Crystal; Space group; System; Method; Remark; Binding energy E_b between the vacancy and the C interstitial (zero-point vibrations omitted, positive if binding is favourable) [eV]; E_b(C–vacancy) for interstitial C (positive = bound, incl. r²SCAN ZPE) [eV]
TiB2; #191; carbon trapped by the titanium vacancy, C next to 3 B, host B displaced off the lattice sites; r2SCAN+rVV10 on rescaled r2SCAN geometries; not checked against measurements; 3.65; 3.69